Q: What does PBEsol on r2SCAN geometries give for Y_Mo in a-MoN (averaged over sites) (remark: not checked against measurements; a learned potential made the glass; other atoms move most in some hops; some hops don't start from their lowest state; the glass settled further at some sites; sites were chosen for an easy hop of the host's atom)?
A: The barrier to hop into a neighbouring Mo vacancy is 0.57 eV.